Computed values

α-cristobalite SiO2(101) with 2.4 OSiMe3 and 2.4 OH per nm², reaction O-H* + ZnEt2 → O-ZnEt* + C2H6 (first ligand exchange), 1.63 nm² cell by transition-state theory on HSE06-D3(BJ)//r²SCAN+rVV10 with a ωB97M-V cluster correction (remark: r2SCAN+rVV10 missed its lab check on barriers) -> log10 of the rate of crossing the barrier in s⁻¹ (from the gas at 1 Torr, per free site, 100 °C) -4.4, log10 of the rate of crossing the barrier in s⁻¹ (from the gas at 1 Torr, per free site, 200 °C) -3.6, log10 of the rate of crossing the barrier in s⁻¹ (from the gas at 1 Torr, per free site, 300 °C) -3.1, log10 of the rate of crossing the barrier in s⁻¹ (from the gas at 1 Torr, per free site, 400 °C) -2.7, log10 of the rate constant of crossing the barrier in s⁻¹ (from the adsorbed state, 100 °C) -0.4, log10 of the rate constant of crossing the barrier in s⁻¹ (from the adsorbed state, 200 °C) 2.2